[r2SCAN+rVV10] Ti4Nb4Zn (I4/mmm), (100) surface, 14.0 Å film: surface energy γ = 2.42 J m-2
[DFT-HSE06] Co3AuSb12 (R-3), neutral Sb vacancy (next to 1 Au, 1 Co and 2 Sb), 32-atom cell: near-Fermi-level density of states (DOS, window half-width ≈ 0.4 eV) = 0.219 states/eV per atom
[SCAN] BeCdSe2 (I-42d) (remark: doubtful: it includes the strain energy of another functional's geometry): heat of formation = -0.79 eV/atom
[DFT-HSE06] KSr2RuO5 (Immm) (remark: not the ground state; doubtful: it includes the strain energy of another functional's geometry): heat of formation = -1.99 eV/atom
[r2SCAN+D3(BJ)] YI3 (R-3), sheet, 2 layers: IP = 6.82 eV
[DFT-r2SCAN] SrHOBr (C2/m), (010) surface, 4.2 Å film: surface energy γ = 0.39 J m-2
[OFR2] ordered Ga0.5Al0.5As0.75Sb0.25 (Cm), Ge replacing Sb (Ge_Sb) (site 2 of 2), 1 in 6 (remark: doubtful: it includes the strain energy of another functional's geometry): substitution energy E_sub = 0.30 eV
[r2SCAN+D3(BJ)-ATM] TiAu2 (I4/mmm): magnetization M = 0.18 Bohr magnetons per atom
[DFT-HSE06] ordered GaP0.625Sb0.375 (R3): computed max. energy gap near EF = 0.245 eV, computed E_LUMO − E_HOMO = 0.245 eV
[DFT-r2SCAN] Ti4GeC2P (P-6m2), neutral vacancy on the Ti sublattice (V_Ti) (site 2 of 2), 32-atom cell, from the pure elements: defect formation enthalpy ΔHf = 5.12 eV
[DFT-r2SCAN] V3Fe2 (P4/mmm), (110) surface, 8.1 Å film (remark: doubtful: it includes the strain energy of another functional's geometry): surface energy γ = 2.63 J m-2
[DFT-HSE06] MgMoPd6 (P4/mmm), neutral vacancy on the Mg sublattice (V_Mg), 32-atom cell, from the pure elements (remark: doubtful: it includes the strain energy of another functional's geometry): defect formation enthalpy ΔHf = 3.42 eV
[r2SCAN+D3(BJ)] Pd5SnTeSe (Cmmm): heat of formation = -0.43 eV/atom
[DFT-HSE06] ordered PbSe0.5Te0.5 (C2/m), neutral vacancy on the Se sublattice (V_Se) (site 2 of 2), 36-atom cell, from the pure elements (remark: doubtful: it includes the strain energy of another functional's geometry): defect formation enthalpy ΔHf = 2.55 eV
[DFT-r2SCAN] Ca4Al3Si (Pmm2), neutral H interstitial, 32-atom cell: near-Fermi-level density of states (DOS, window half-width ≈ 0.4 eV) = 0.501 states/eV per atom
[DFT-PBEsol] D019 Ti3Sn (P63/mmc), (10-11) surface, 6.9 Å film: surface energy γ = 2.05 J m-2